## NiPS4 in P-1
r2SCAN+rVV10 and PBEsol+U results
electronic contribution to the dielectric constant: 6.53
ionic dielectric constant ε_ion: 3.22
RI: 2.55
linear birefringence: 1.067
below-gap reflectance: 0.191
high-frequency polarizability α∞: 22.4 Å³ per formula unit

## CaPtTeO6 in P312
r2SCAN results
maximum squared thickness-shear coupling factor: 0.9 %
maximum e31,f: 0.34 C/m²
energy-harvesting figure of merit FOM_max: 1.3 GPa

## ZrAl4C4 in P-3m1
r2SCAN results
energy below which phonons contribute half of the electrical resistivity at 77 K: 20 meV

## IrSbTe in P213, 300 K
r2SCAN results
phononic part of the thermal conductivity: 18 W/(m K)
κ_lat without phonon-isotope scattering: 18 W/(m K)
κph with boundary scattering for 100 nm grains: 9.1 W/(m K)
lattice thermal diffusivity αL: 10 mm²/s
volumetric heat capacity at constant volume: 1.77 MJ/(m³ K)
heat-capacity-weighted anharmonic phonon linewidth as a percentage of frequency: 0.17

## MnInO3 (indium manganite) in P63/mmc, In 3d XPS peak, reference: indium, in space group 139
r2SCAN results
core-level-to-VBM binding energy difference: 444.49 eV
core-level ΔEb: 0.59 eV
initial-state contribution to the binding energy shift: -0.86 eV
final-state screening contribution to the chemical shift: 1.45 eV

## Ba2CrN3 in P-1, at 300 K
r2SCAN results
frequency below which phonons contribute 50% of κL: 42 cm⁻¹
frequency below which phonons contribute 90% of κL: 137 cm⁻¹

## KLaTiO4 in P4/nmm, at 300 K
r2SCAN results
median group velocity of heat-carrying phonons along the direction of lowest thermal conductivity: 1.8 km/s
median lifetime of heat-carrying phonons along the direction of lowest thermal conductivity: 17 ps

## D0a TiCu3
r2SCAN results
electron-phonon coupling strength: 0.34
Σλ_ν/λ for the three lowest phonon branches (ν = 1–3): 32 %
SC transition temperature (Tc): 0.00 K
superconducting Tc from anisotropic theory: 0.00 K
electronic specific heat coefficient γ including electron-phonon enhancement: 8.0 mJ/(K² mol of formula units)
DOS at EF summed over both spin channels: 0.64 per eV per atom